Computed values

According to GFN1-xTB (tight binding), R8 Si in R-3 has a shear modulus (Hill average) of 43.66 GPa, a Young's modulus (Hill average) of 109.0 GPa, an elastic constant C11 of 139.9 GPa, an elastic constant C12 of 43.35 GPa, an elastic constant C13 of 46.28 GPa and an elastic constant C33 of 103.4 GPa. As measured, Si (Fd-3m) has a shear modulus of 65.97 GPa (298 K, quasi-isotropic) and a Young's modulus of 165 GPa (bulk).